With HSE06@PBE, we obtain for α-AgSbS2 in C2/c (-2.4% biaxial strain in the (100) plane) a calculated E_g^dir of 2.274 eV. When unstrained AgSbS2 (miargyrite, C2/c) is measured, the band gap is 1.7 eV.